DFT results

B₃P₂Sb (#156), -1.5% isotropic strain within the (0001) plane by MGGAC -> calculated smallest direct gap 2.329 eV